DFT results

Li4Ca(BO3)2 [Pnnm, No. 58], self-trapped hole (STH) / DFT (r2SCAN) / polaron stabilization energy 1.09 eV / Et − Ev 2.59 eV / lattice deformation energy 1.50 eV
SmPt2Si2 [P4/nmm, No. 129], (1 0 1) slab, outermost layer half a plane of Sm, subsurface PtSi / DFT (r2SCAN) / shift of the outer Sm atoms toward the vacuum, relative to the slab midplane -0.27 angstrom
ferroelectric orthorhombic HfO2, Al dopant on a Hf site / DFT (r2SCAN) / acceptor level (0/−1) above Ev 0.35 eV
MnCo4Ga5 [P4/mmm, No. 123], (1 0 0) slab, outermost layer MnCo4, subsurface 5 Ga and, on the other side, outermost layer 5 Ga, subsurface MnCo4 / DFT (r2SCAN) / surface energy γ̄ (mean of top and bottom surfaces) 2.04 J/m2 / isotropic part of the mean tensile surface stress 1.9 N/m
Ca4(CN2)N2 [Pnma], interstitial Ca, in the growth that favours it most / r2SCAN with HSE06 band edges (remark: further charges may be stable) / ΔHf (EF = E_VBM + Eg/2) 3.03 eV
wurtzite GaN [P63mc, No. 186], complex formed by a Ca dopant on a Ga site and a Ga-site vacancy / hybrid DFT (HSE06) (remark: Ca_Ga–v_Ga(-4) may not be converged; Ca_Ga–v_Ga can rearrange into a lower defect) / binding energy of the complex (positive = bound) for Fermi level at the conduction band minimum -0.92 eV
(Sr0.25Ca0.75)2SiO4 [P21/c, No. 14], chemically disordered alloy / DFT (r2SCAN) / mixing energy 10.4 meV/atom / interaction parameter of mixing Ω_mix 0.194 eV per shared site / ρ 3.66 g/cc / relative excess volume V^E/V_Vegard 0.4 %
ilmenite-type CoMnO3, (0001) slab, outermost layer Co, subsurface 3 O, from the bulk band edges / hybrid DFT (HSE06) / IP 5.66 eV
B33 HfPt [Cmcm, No. 63], (0 0 1) slab, outermost layer HfPt, subsurface HfPt / DFT (r2SCAN) / specific surface energy 2.18 J/m2
diamond-cubic Ge [Fd-3m], B on Ge's site next to a vacancy of Ge / hybrid DFT (HSE06) / net magnetic moment of the defect with charge 0 1 μ_B / net magnetic moment of the defect with charge -2 1 μ_B / net magnetic moment of the defect with charge -3 0 μ_B
Y5Si4 [Pnma], dilute Zr solute / DFT (r2SCAN) (remark: it replaces Y; with a chemical potential of -0.44 eV for the replaced atom) / solution energy relative to the elemental solute -0.51 eV
ZnSeO3 [Pnma, No. 62], C dopant on an O site, crystallographic site 8d, x/a = 0.19, y/b = 0.08, z/c = 0.37 / r2SCAN with HSE06 band edges (remark: further charges may be stable) / double acceptor level (−1/−2) above Ev 2.78 eV / double acceptor level (−1/−2) below Ec 2.40 eV
La4Co2Sn5 [C2/m, No. 12], (2 0 -1) slab, outermost layer half a plane of Sn, subsurface La / DFT (r2SCAN) / work function φ 2.65 eV
LaIr2 [Fd-3m, No. 227], (1 1 0) slab, outermost layer Ir, subsurface LaIr / DFT (r2SCAN) / work function φ 4.13 eV
Na2PdF4 [P21/c], (11-1) surface, ending in F over F and F, from the bulk band edges / DFT (r2SCAN) / conduction band minimum below the vacuum level 4.11 eV
wolframite-type GaTaO4, N dopant on an O site, 4g (0.27, 0.39, 0.42) / r2SCAN with HSE06 band edges / triple donor level (+3/+2) above Ev 1.19 eV / triple donor level (+3/+2) below Ec 3.95 eV / acceptor level (0/−1) above Ev 2.30 eV / acceptor level (0/−1) below Ec 2.84 eV
Sc5SiS4 [I4/m, No. 87], (0 0 1) slab, outermost layer Sc5SiS4, subsurface Sc5SiS4 / DFT (r2SCAN) / specific surface energy 0.69 J/m2
Ho2Si4CN6 [P21/c], N on Si's site, site 4e at 0.5 0.52 0.25, in the growth that favours it most / r2SCAN with HSE06 band edges (remark: further charges may be stable) / E_f(q = +1, EF = E_VBM) 6.32 eV / E_f(q = 0, EF = E_VBM) 8.57 eV / E_f(q = -1, EF = E_VBM) 11.04 eV
Ti2GeSi [P21/m, No. 11], phosphorus dissolved at low concentration / DFT (r2SCAN) (remark: it replaces Si; with a chemical potential of -0.27 eV for the replaced atom) / solution energy relative to the elemental solute -0.78 eV
AgCd2InSe4 [I-42m, No. 121] / r2SCAN+rVV10 / volume per atom 28.0 A^3/atom
AlVO3 [P-1], (100) surface, ending in O over O and AlV, from the bulk band edges / hybrid DFT (HSE06) / conduction band minimum below the vacuum level 2.81 eV
Tm2Ni2Sn [P4/mbm, No. 127], (2 0 1) slab, outermost layer Ni, subsurface Tm / DFT (r2SCAN) / work function φ 3.78 eV
AlMoO(PO4)2 [P4/ncc, No. 130], Al–Mo antisite pair, charge: 0 / r2SCAN+U / close anti-site pair energy 4.05 eV
hafnon (HfSiO4), interstitial H / hybrid DFT (HSE06) / metastable donor level (+1/0) above Ev 6.10 eV / metastable donor level (+1/0) below Ec 1.14 eV / metastable acceptor level (0/−1) above Ev 3.39 eV / metastable acceptor level (0/−1) below Ec 3.86 eV